Computed values

Within ωB97M-V/SMD//B3LYP-D4 with 12 explicit outer waters, the aqueous conversion of [Ti(OH)₄(H₂O)₂] and C₉H₇NO into [Ti(C₉H₆NO)(OH)₃(H₂O)] with elimination of 2 H₂O (ligand, in any protonation state: 8-hydroxyquinolinate) (remark: not checked against measurements, and ωB97M-V/SMD's mean absolute error on binding constants is 1.8 log units) is found to have a log10 of the equilibrium constant at 25 °C of 13.0 and a standard Gibbs energy of reaction at 25 °C of -74.0 kJ/mol.

Within ωB97M-V/C-PCM//B3LYP-D4 with no outer waters, the complexation reaction [Sn(OH)₄(H₂O)₂] + NH₂OH ⇌ [Sn(NH₂OH)(OH)₄(H₂O)] + H₂O in aqueous medium (ligand, in any protonation state: hydroxylamine) (remark: not checked against measurements, and ωB97M-V/SMD's mean absolute error on binding constants is 8.1 log units) is found to have a log10 of the equilibrium constant at 25 °C of 3.2.

Within r2SCAN-D4/SMD//B3LYP-D4 with no outer waters, the complexation reaction [Hf(OH)₄(H₂O)₂] + H₃PO₄ ⇌ [Hf(HPO₄)(OH)₂(H₂O)₃] + H₂O in aqueous medium (ligand, in any protonation state: phosphate) (remark: not checked against measurements, and ωB97M-V/SMD's mean absolute error on binding constants is 8.1 log units) is found to have a log10 of the equilibrium constant at 25 °C of 10.7.

Within ωB97M-V/SMD//B3LYP-D4 with no outer waters, the reaction [WO₄]²⁻ + C₆H₆O₂ ⇌ [WO₃(C₆H₄O₂)(H₂O)]²⁻ in aqueous solution (ligand, in any protonation state: catecholate) (remark: not checked against measurements, and ωB97M-V/SMD's mean absolute error on binding constants is 8.1 log units) is found to have a log10 of the equilibrium constant at 25 °C of 2.1 and a standard Gibbs energy of reaction at 25 °C of -11.8 kJ/mol.

Within LC-ωPBE-D3(BJ)/SMD//B3LYP-D4 with no outer waters, the aqueous equilibrium [Sn(HO2)(OH)5]²⁻ + H2O2 ⇌ [Sn(HO2)2(OH)4]²⁻ + H2O (ligand, in any protonation state: peroxide) (remark: not checked against measurements, and ωB97M-V/SMD's mean absolute error on binding constants is 8.1 log units) is found to have a log10 of the equilibrium constant at 25 °C of 1.6.

the complexation reaction [Zr(OH)₄(H₂O)₂] + C₃H₄O₄ ⇌ [Zr(C₃H₂O₄)(OH)₂(H₂O)₃] + H₂O in aqueous medium (ligand, in any protonation state: malonate) was studied in DLPNO-CCSD(T)/CBS//B3LYP-D4 plus ωB97M-V/SMD solvation with no outer waters (remark: not checked against measurements, and ωB97M-V/SMD's mean absolute error on binding constants is 8.1 log units), where its log10 of the equilibrium constant at 25 °C equals 9.1.

Within ωB97M-V/SMD//B3LYP-D4 with 12 explicit outer waters, [WOF₄(OH)]⁻ + HF = [WOF₅]⁻ + H₂O (aqueous) (remark: not checked against measurements, and ωB97M-V/SMD's mean absolute error on binding constants is 1.8 log units) is found to have a log10 of the equilibrium constant at 25 °C of 0.6 and a standard Gibbs energy of reaction at 25 °C of -3.2 kJ/mol.

the aqueous equilibrium [Zr(OH)2(H2O)6]²⁺ + Cl⁻ + H⁺ ⇌ [ZrCl(OH)(H2O)6]²⁺ + H2O was studied in LC-ωPBE-D3(BJ)/SMD//B3LYP-D4 with no outer waters and a literature proton hydration energy (remark: not checked against measurements, and ωB97M-V/SMD's mean absolute error on binding constants is 8.1 log units), where its log10 of the equilibrium constant at 25 °C equals 8.0.